First-principles data

A neutral Zn interstitial in Zr4Zn2In5 (P2/m) (33-atom cell, from the pure elements) was studied in LDA (remark: doubtful: it includes the strain energy of another functional's geometry), where its formation energy equals 0.33 eV.
Within HSE06, the neutral Al_Cu defect (site 1 of 2) in CaCu6Al6 (C2/m) (vs. pure elements, 26 atoms/cell) (remark: doubtful: it includes the strain energy of another functional's geometry) is found to have a formation energy of 0.03 eV.